First-principles data

KNbN2 (space group Pbca), interstitial He | r²SCAN | E$_{b}$ of one added He atom -0.45 eV | lattice volume expansion due to a single helium interstitial -6.9 Å^3 | ΔM$_{tot}$ of the cell on adding one He atom 0.00 μB
Sn8W8O33 (space group P1) | r2SCAN+U (remark: the crystal is unstable) | energy cost of O$_{2}$ loss 4.19 eV per molecule
TlLa$_{15}$BiIn$_{15}$O$_{48}$ (space group P1, #1) | HSE | volume per atom 14.1 A^3/atom
Mg3V2O8 (space group R-3m) | HSE | calculated minimum direct energy gap 5.16 eV | mass density 3.53 g/cm^3 | formation energy ΔE$_{cp}$ relative to the most competing phases 20 meV per atom [experiment: Mg3V2O8 (Cmce): optical gap 3.85 eV (fundamental absorption boundary, optical absorption); Mg3V2O8 (orthorhombic, Cmce): density 3.473 g/cm³ (calculated crystallographic density)]
MgNi$_{6}$SnN$_{2}$ (space group Fm$\bar{3}$m, #225) | r²SCAN | ΔH$_{f}$ -0.14 eV per atom
TaW$_{2}$Co$_{2}$NiB$_{3}$ (space group P2$_{1}$/c, #14) | LDA | shear modulus μ 205 GPa | elastic modulus (E) 516 GPa
MgHgGeSiAsP$_{3}$ (space group P1, #1) | r²SCAN | mass density 4.61 g/cm^3 | formation energy ΔE$_{cp}$ relative to the most competing phases 39 meV per atom | E$_{coh}$ 3.22 eV per atom
Rh$_{2}$InGa (space group P4/mmm, #123), (102) slab | r2SCAN+rVV10 | E$_{vac}$ − E$_{F}$ 4.87 eV
GaSbTe (space group Pnma, #62) | r²SCAN | volume per atom 33.1 A^3/atom
Nb$_{3}$V$_{7}$O$_{20}$ (space group Cm, #8) | r²SCAN (remark: the magnetic order is undecided) | maximum local magnetic moment 1.24 μB | net magnetization 0.37 T | magnitude of the spin polarisation of the Fermi-level density of states 100 % | energy change from FM to the most stable non-FM ordering 0.0 meV per magnetic atom
Mn$_{3}$P (space group I$\bar{4}$, #82) | r²SCAN | mass density 6.20 g/cm^3 | formation energy ΔE$_{cp}$ relative to the most competing phases 24 meV per atom | E$_{coh}$ 3.66 eV per atom | density of states at the Fermi energy 0.60 per eV per atom [experiment: density 6.7 g/cm³]
Sr$_{3}$Ta$_{2}$O$_{8}$ (space group C2/c, #15) | r²SCAN | shear modulus μ 39 GPa | elastic modulus (E) 103 GPa